compound; space group; system; theory; remark; result
alpha-GeTe; -; K_Ge; r2SCAN+rVV10 with HSE06 band edges; this method missed its lab check; "highest thermodynamically stable charge state 0.00 e; minimum stable charge state -1 e"
ordered In0.75Al0.25As; #215; Zr_In, atomically ordered alloy; DD-RSH-CAM; this method missed its lab check; "highest thermodynamically stable charge state 1 e; minimum stable charge state 0.00 e"
molybdenite (MoS2); #194; La_Mo; HSE06 hybrid DFT; not checked against measurements; highest thermodynamically stable charge state 0.00 e
2H-MoSe2; -; Ge_Se; r2SCAN+rVV10 with HSE06 band edges; a further charge may be stable; "highest thermodynamically stable charge state 0.00 e; minimum stable charge state -2 e"
GeSi3; P-4m2; Mn on Si's site, an ordered alloy, on the 2g site with 2 Si + 2 Ge neighbours at a mean 2.38 Å; r2SCAN with HSE06 band edges; this method missed its lab check; "highest thermodynamically stable charge state 1 e; minimum stable charge state -1 e"
vacancy of In beside a vacancy of Se in free-standing monolayer InSe; -; -; HSE06 hybrid DFT; -; "q_max (stable charge states) 1 e; lowest stable charge state -1 e"
4H-SiC; #186; Gd_Si, substitutional site 2a, coordination number 4 with C ligands, mean bond length at the site 1.88 Å; r2SCAN with HSE06 band edges; "a further charge may be stable; this method missed its lab check"; "highest thermodynamically stable charge state 1 e; minimum stable charge state -1 e"
zincblende BAs; -; F_i; DD-RSH-CAM; "a lower state may be missing; this method missed its lab check"; "highest thermodynamically stable charge state 1 e; minimum stable charge state -1 e"
monoclinic As2Se3; P21/c; B on Se's site, on the 4e site with 2 As neighbours at a mean 2.41 Å; r2SCAN+rVV10 with HSE06 band edges; a lower state may be missing; "highest thermodynamically stable charge state 1 e; minimum stable charge state -1 e"
ordered Hf0.5Zr0.5O2; #2; N_i, atomically ordered alloy; HSE06 hybrid DFT; "a lower state may be missing; a further charge may be stable; this method missed its lab check"; highest thermodynamically stable charge state 3 e
CuAu-ordered Ga0.5Al0.5As; -; B_As, atomically ordered alloy; HSE06 hybrid DFT; a further charge may be stable; "highest thermodynamically stable charge state 0.00 e; minimum stable charge state -2 e"
ordered In0.125Al0.875N; #8; Cr_Al, atomically ordered alloy, substitution at the 4b Wyckoff site, 4 neighbouring N atoms, average site–N distance 1.89 Å; HSE06 hybrid DFT; "a charge may not be stable; this method missed its lab check"; highest thermodynamically stable charge state 2 e
monoclinic ZrO2; #14; Co_i; DD-RSH-CAM; "a lower state may be missing; a charge may not be stable; the carriers may be the host's own; this method missed its lab check"; highest thermodynamically stable charge state 4 e
anatase TiO2; #141; Ba_Ti; DD-RSH-CAM; a further charge may be stable; "highest thermodynamically stable charge state 0.00 e; minimum stable charge state -2 e"
tetragonal BaTiO3; P4mm; Mo on Ti's site; r2SCAN with HSE06 band edges; "the perfect host is probably unstable at 0 K; a further charge may be stable"; "highest thermodynamically stable charge state 2 e; minimum stable charge state -1 e"
cubic diamond (C); -; Pt_i; DD-RSH-CAM; "a lower state may be missing; this method missed its lab check"; "highest thermodynamically stable charge state 2 e; minimum stable charge state -2 e"
wurtzite CdSe; #186; Na_i; HSE06 hybrid DFT; "a lower state may be missing; this method missed its lab check"; "highest thermodynamically stable charge state 1 e; minimum stable charge state 0.00 e"
Ta3N5; #63; W_Ta, 8f Wyckoff site, 6 N neighbours, mean distance 2.09 Å; DD-RSH-CAM; -; "highest thermodynamically stable charge state 1 e; minimum stable charge state 0.00 e"
rocksalt MgO; -; B_O; DD-RSH-CAM; -; "highest thermodynamically stable charge state 5 e; minimum stable charge state -3 e"
2H-WSe2; -; As_i; r2SCAN+rVV10 with HSE06 band edges; "a charge may not be stable; a lower state may be missing; a further charge may be stable"; highest thermodynamically stable charge state 2 e
Si2CN4; Aea2; In on Si's site; r2SCAN with HSE06 band edges; "a further charge may be stable; this method missed its lab check"; highest thermodynamically stable charge state 0.00 e
alpha-AlF3; #167; Ta_Al; HSE06 hybrid DFT; -; "highest thermodynamically stable charge state 2 e; minimum stable charge state -2 e"
cubic AlAs; -; Ag_Al; HSE06 hybrid DFT; a further charge may be stable; "highest thermodynamically stable charge state 0.00 e; minimum stable charge state -2 e"
beta-Si3N4; -; Se_N, at the 2c position, 3 × Si at ⟨d⟩ = 1.73 Å; DD-RSH-CAM; "the carriers may be the host's own; a charge may not be stable; this method missed its lab check"; highest thermodynamically stable charge state 3 e